{"formula": "InGa6As3Sb4", "sg": "Imm2", "xc": "SOGGA11", "calculated E_gap (HOMO-LUMO) [eV]": 0.095}
{"formula": "C15 TaV2", "sg": "Fd-3m", "case": "Au_{V} center, substituted fraction x = 1/16", "xc": "HSE06 hybrid DFT", "density of states within about 0.4 eV of the Fermi energy [states/eV per atom]": 0.413}
{"formula": "francium thallium bromide (Fr4TlBr5)", "sg": "I4", "case": "(110) slab, film 16.0 angstroms in thickness", "xc": "r2SCAN meta-GGA", "VBM depth below vacuum [eV]": 5.09}
{"formula": "tantalum manganese germanide (TaMn2Ge)", "sg": "Fm-3m", "case": "(110) slab, film 4.2 angstroms in thickness", "xc": "r2SCAN meta-GGA", "work function [eV]": 4.35}
{"formula": "titanium vanadium indium carbide (TiV3In2C2)", "sg": "P3m1", "case": "neutral v_{V} center (site 1 of 3), 32-atom cell, chemical potentials of the pure elements", "xc": "PET-MAD-S 1.6 (machine-learned potential)", "energy of formation [eV]": 2.88}
{"formula": "hafnium titanium bismuth phosphide (HfTi3Bi2P2)", "sg": "P3m1", "xc": "GGA-PBEsol", "formation energy from the elements [eV atom⁻¹]": -0.85}
{"formula": "Bi3SbTe2", "sg": "C2/c", "case": "(010) slab, film 20.9 angstroms in thickness", "xc": "GGA-PBEsol", "work function [eV]": 4.00}
{"formula": "TaMoRhCo intermetallic", "sg": "Fmmm", "xc": "r2SCAN meta-GGA", "average volume per atom [Å³ per atom]": 14.2}